| Compound | Symmetry | System | Theory | Remark | Result |
|---|---|---|---|---|---|
| triclinic ordered AuPSe0.5S1.5 | P1 | - | HSE06+D3(BJ) | - | volume 21 Å³ per atom |
| monoclinic Cu2HgSiSeTe3 | Cm | -3.6% uniaxial strain along [100], other dimensions held | PET-OMAD-S (machine-learned potential) | - | energy relative to the unstrained cell 9.227 meV/atom; uniaxial stress, positive in tension -3.270 GPa |
| Ag2HgSiS3Se | Cm | - | SOGGA | - | formation energy -0.3 eV per atom |
| rhombohedral ordered Mg0.2Cd0.2Zn0.6S | R3m | +1% uniaxial strain along [1-100] | DFT-PBEsol | - | calculated band gap 1.6 eV |
| tetragonal ordered ZnS0.2Te0.8 | I-4 | - | DFT (LDA) | - | mean electron effective mass 0.10 electron masses |
| orthorhombic CsCoS2 | Immm | -1.2% uniaxial strain along [001] | DFT-r2SCAN | - | lattice constant a 5.383 Å; lattice constant b 7.230 Å; lattice constant c 12.00 Å; density 3.641 g/cm³; mean distance to the nearest neighbour 2.534 Å; shortest distance from Cs to its first shell of neighbours 3.482 Å |
| tetragonal Sr2MgCu | P4mm | - | OFR2 | - | volume 31 Å³ per atom |
| tetragonal ordered Ta2Mo0.5W2.5 | P4/mmm | - | MS1 | - | formation energy -0.1 eV per atom |
| monoclinic ordered MgSe0.75Te0.25 | Cm | - | DFT-r2SCAN | - | density 3.417 g/cm³; mean distance to the nearest neighbour 2.603 Å; lattice constant a 15.80 Å; lattice constant b 4.314 Å; lattice constant c 7.456 Å; β of the conventional cell 118.0 ° |
| monoclinic CaMg2PAs | Cm | - | DFT-PBEsol | - | mean electronic relative permittivity 8.659; long-wavelength refractive index (mean over directions) 2.943 |
| hexagonal delafossite ScCuO2 | - | at 7.5 GPa | DFT-r2SCAN | without LO-TO splitting | highest zone-center phonon frequency 791 cm⁻¹ |
| orthorhombic Cs2KNaOI2 | Immm | - | DFT-PBEsol | - | formation energy -1.4 eV per atom |
| tetragonal Mo2Cu | I4/mmm | - | PET-MAD-S 1.6 (machine-learned potential) | - | shear modulus (Hill average) 84.13 GPa; Young's modulus (Hill average) 222.4 GPa; elastic constant C11 332.2 GPa; elastic constant C12 166.4 GPa; elastic constant C13 155.5 GPa; elastic constant C33 267.9 GPa |
| monoclinic CaZn2PBr3 | Pm | - | DFT (LDA) | without LO-TO splitting | highest zone-center phonon frequency 376 cm⁻¹ |
| Cs2PdPt2Se4 | Fmmm | - | DFT (LDA) | doubtful: it includes the strain energy of another functional's geometry | energy of mixing from Cs2Pt3Se4 and Cs2Pd3Se4 in the Fmmm structure -3.164 meV/atom |
| BiBr3 | C2/m | +0.5% biaxial strain in the (001) plane | r2SCAN+rVV10 | without LO-TO splitting | highest zone-center phonon frequency 166 cm⁻¹ |
| tetragonal HfIr | P4/mmm | - | SCAN | - | calculated band gap 0.0 eV |
| trigonal SrMgZn2Ge2 | P-3m1 | - | r2SCAN+rVV10 | - | calculated band gap 0.0 eV |
| tetragonal MoGeSi | I4mm | - | DFT-r2SCAN | - | density of states within about 0.2 eV of the Fermi level 0.083 states/eV per atom; Drude plasma energy (mean over directions) 2.166 eV; Drude plasma energy (in the basal plane) 2.043 eV; Drude plasma energy (along c) 2.392 eV; resistivity times mean free path, ρλ (mean over directions) 63.06 10⁻¹⁶ Ω m²; resistivity times mean free path, ρλ (in the basal plane) 67.34 10⁻¹⁶ Ω m² |
| Zr2VMo | R-3m | - | DFT (LDA) | - | net magnetic moment 0.0 μB per atom |
| NbO-type molybdenum mononitride | - | - | PBEsol+DMFT | - | largest lasting moment of a d shell in the paramagnet 0.085 μB; largest instantaneous moment of a d shell 1.703 μB; mass enhancement of the quasiparticles 1.113 |
| tetragonal Ba4MgTe5 | I4/mmm | - | vdW-DF2 | - | hole mass (harmonic mean over directions) 0.535 m_e |
| monoclinic Hf2ZrSeS5 | Cm | - | mBEEF | - | calculated band gap 1.3 eV |
| cubic TiVMoCo | F-43m | - | DFT-HSE06 | - | density of states within about 0.2 eV of the Fermi level 0.344 states/eV per atom; mean Fermi velocity 2.253 10⁵ m/s |